Relaxed structures from a DFT study of these cases:
- a 2-atom Mn cluster on Si(111), with one CH3 on each top Si atom
- a 3-atom Mn cluster on Si(111), with one CH3 on each top Si atom
- a 4-atom Mn cluster on Si(111), with one CH3 on each top Si atom
- a 5-atom Mn cluster on Si(111), with one CH3 on each top Si atom
- a 6-atom Mn cluster on Si(111), with one CH3 on each top Si atom

They can include metastable forms and reference structures, such as a clean host or a free molecule. Learned potentials proposed many of the starting structures, and made any amorphous part.

A slab (C9H36Mn6Si54, net moment 2 μB), relaxed in rev-vdW-DF2 with the first 27 atoms held:
105
Lattice="11.531 0 0 -5.7655 9.9861 0 0 0 29.4" pbc="T T F"
H 1.919 1.111 2
H 5.762 1.111 2
H 9.606 1.111 2
H -0.003 4.44 2
H 3.841 4.44 2
H 7.684 4.44 2
H -1.925 7.769 2
H 1.919 7.769 2
H 5.762 7.769 2
Si 1.919 1.111 3.496
Si 5.762 1.111 3.496
Si 9.606 1.111 3.496
Si -0.003 4.44 3.496
Si 3.841 4.44 3.496
Si 7.684 4.44 3.496
Si -1.925 7.769 3.496
Si 1.919 7.769 3.496
Si 5.762 7.769 3.496
Si 3.841 0.002 4.28
Si 7.684 0.002 4.28
Si 11.528 0.002 4.28
Si 1.919 3.33 4.28
Si 5.762 3.33 4.28
Si 9.606 3.33 4.28
Si -0.003 6.659 4.28
Si 3.841 6.659 4.28
Si 7.684 6.659 4.28
Si 3.841 0.002 6.638
Si 7.685 0.001 6.637
Si 11.53 -0.001 6.635
Si 1.921 3.331 6.636
Si 5.762 3.33 6.637
Si 9.605 3.329 6.637
Si -0.004 6.662 6.637
Si 3.844 6.662 6.633
Si 7.681 6.66 6.635
Si -0.001 2.219 7.422
Si 3.841 2.221 7.432
Si 7.683 2.22 7.429
Si 5.761 5.549 7.43
Si -1.928 5.551 7.423
Si 1.922 5.554 7.42
Si -3.845 8.878 7.432
Si -0.003 8.88 7.432
Si 3.842 8.879 7.43
Si -0.004 2.2 9.778
Si 3.841 2.221 9.79
Si 7.681 2.218 9.785
Si -1.945 5.558 9.778
Si 1.93 5.559 9.776
Si 5.756 5.551 9.787
Si -3.848 8.875 9.79
Si -0.004 8.88 9.79
Si 3.84 8.874 9.787
Si -0.007 4.438 10.504
Si 1.924 1.108 10.586
Si 5.761 1.111 10.59
Si 9.6 1.107 10.581
Si 3.838 4.438 10.59
Si 7.674 4.436 10.581
Si -1.924 7.771 10.589
Si 1.917 7.773 10.59
Si 5.762 7.767 10.589
C 0.043 4.486 12.437
C 1.927 1.103 12.502
C 5.761 1.117 12.505
C 9.629 1.131 12.492
C 3.833 4.447 12.506
C 7.665 4.432 12.493
C -1.91 7.759 12.506
C 1.941 7.801 12.503
C 5.773 7.765 12.504
H -0.588 3.657 12.847
H 1.103 4.379 12.753
H -0.357 5.471 12.761
H 1.302 0.289 12.897
H 5.157 0.288 12.902
H 8.981 0.354 12.921
H 2.945 0.97 12.895
H 6.781 1.011 12.902
H 10.646 0.97 12.878
H 1.536 2.048 12.91
H 5.343 2.056 12.897
H 9.284 2.102 12.88
H 3.213 3.635 12.915
H 7.017 3.632 12.879
H 4.851 4.318 12.901
H 8.673 4.27 12.908
H 3.438 5.394 12.901
H 7.296 5.387 12.894
H -2.496 6.918 12.905
H 1.314 7.012 12.944
H 5.139 6.959 12.901
H 6.792 7.613 12.89
H -0.885 7.668 12.895
H 2.963 7.661 12.884
H -2.337 8.689 12.91
H 5.398 8.718 12.904
H 1.572 8.764 12.882
Mn 0.047 4.447 14.67
Mn -1.923 3.363 15.684
Mn 0.591 2.598 15.923
Mn -1.115 5.869 16.052
Mn 1.447 5.108 16.296
Mn -0.32 4.139 17.576
